Calculated properties

Formula, Case, Theory, Remark, Electron affinity (EA) [eV]
molybdenum ditelluride (MoTe2), atomically thin sheet, PW91, -, 3.89
PtSe4Sn, "atomically thin sheet, under an in-plane biaxial strain of -1.2%", rev-vdW-DF2, -, 4.81
GeSb4SnTe8, "atomically thin sheet, +1% uniaxial strain along the shortest lattice vector", GGA-PBE, -, 4.30
Bi2SeTe2, atomically thin sheet, PBEsol+SOC, doubtful, 5.38
HfSe4Zr, "atomically thin sheet, uniaxial strain of -2.4% in the sheet plane, transverse to the shortest primitive vector", GGA-PBEsol, -, 5.20
GeBi2Te4, sheet, GGA-PBE, doubtful, 4.31
ZrTi2SnS8, "sheet, +1% biaxial strain in its plane", GGA-PBEsol, -, 5.85
zirconium(IV) sulfide (ZrS2), atomically thin sheet, GGA-PBE, -, 5.26